Task: estimate the r2SCAN+rVV10 result for a single W adatom on Ru(0001) with Zr in a quarter of its top layer (remark: the added element's arrangement is assumed).
Answer: shortest interatomic distance to Ru at the equilibrium adsorption site (lowest in energy) 2.34 Å, Δz from the clean surface's topmost atom, at the most stable binding site 1.30 Å, Bader charge in the ground-state adsorption site 0.22 e and adatom local spin magnetic moment, magnitude, by Hirshfeld analysis at the energetically most favourable site 0.00 μB